Computed values

With HSE06 hybrid DFT, we obtain for ordered In0.5Al0.5As [P3m1] a cell volume per atom of 25.5 A^3/atom.